- 4H-SiC, Sc substitutional on Si next to a vanadium substitutional on Si, Si(k) and Si(k) sites, total magnetization 1 μ_B (q = -1) and 2 μ_B (q = -2): r2SCAN (remark: the pair isn't bound at some charges) ΔQ (-1/-2) 0.69 amu^½ Å, peak atomic displacement for the -1/-2 charge-state pair 0.11 Å
- monoclinic HfO2, Ba–Ta defect pair (Ba_Hf–Ta_Hf), N↑ − N↓ equivalent to 1 μB at q = 0 and 0 μB at q = -1, higher-lying local minimum at q = -1: r2SCAN (remark: one charge is never the lowest (negative U)) ΔQ (0/-1) 4.78 amu^½ Å, peak atomic displacement for the 0/-1 charge-state pair 0.27 Å